trigonal Zr3TiV2C6 (P3m1, no. 156) by r2SCAN+SOC → calculated band gap 0.0 eV
cubic Ca2AuBi (Fm-3m, no. 225) by SOGGA → calculated band gap 0.0 eV
Li2MgZnH6 (R3), at 12 GPa by evGW0@r2SCAN → calculated band gap 5.3 eV
orthorhombic AuPdSn (Imm2, no. 44) by HISS+SOC (remark: doubtful: it relaxed to a cell whose proportions differ from the given one's by over 8%) → calculated band gap 0.0 eV
monoclinic Li5NbO5 (C2/m, no. 12) by vdW-DF2 → calculated band gap 3.0 eV
monoclinic Ga2Al2N3P (Cm, no. 8) by rSCAN (remark: doubtful: the gap is so narrow that the bands may be crossed or inverted) → calculated band gap 0.1 eV
cubic RhAsSe (P2_13, no. 198) by HSE06 → calculated band gap 1.5 eV
trigonal SnZrSSe3 (P3m1, no. 156) by BEEF-vdW → calculated band gap 0.3 eV
VNi5 (C2/m), +0.5% uniaxial strain along [001] by r2SCAN+rVV10 → calculated band gap 0.0 eV
orthorhombic LiCoO2 (Pmmn, no. 59) by HSE06 (remark: doubtful) → calculated band gap 2.8 eV
tetragonal W4PdSi5 (P4/mmm, no. 123) by HSE06 → calculated band gap 0.0 eV
tetragonal La2O2BrI (P4mm, no. 99) by HISS+SOC → calculated band gap 5.0 eV
L12 TiRh3, ε_[001] = -3%, uniaxial by r2SCAN → calculated band gap 0.0 eV [lab value: unstrained TiRh3 (Pm-3m): band gap = 0 eV (a metal, no gap)]
MgScAu2 (P63/mmc) by HSE06 → calculated band gap 0.0 eV
monoclinic KLi2LaAs2 (C2/m, no. 12) by HSE06 → calculated band gap 1.5 eV
rhombohedral Y3Ge2 (R-3m, no. 166) by HSEsol → calculated band gap 0.0 eV